Calculated properties

| Formula | Symmetry | Theory | Highest Gamma-point phonon wavenumber of the calculated cell [cm^-1] |
|---|---|---|---|
| TlNbO3 | R3m | DFT-PBEsol | 842.2 |